Computed values

| Crystal | System | Theory | Remark | Bader charge on the attacked As atom [e] | Bader charge on the leaving As atom [e] | Bader charge q of the Cl from the incoming molecule [e] | q_Bader(transferred H) [e] |
|---|---|---|---|---|---|---|---|
| amorphous phase of As2Se3 | reaction As-As + HCl → As-Cl + H-As of one molecule with one As-As bond, at one 2.55 Å bond picked for a low transition state, with the attacked As bonded to 2 Se and 1 As, and the leaving As to 1 Se and 2 As at angles of 85° and 101° to the bond, in the product | r²SCAN+rVV10 | a learned potential made the glass | 0.72 | 0.47 | -0.48 | -0.21 |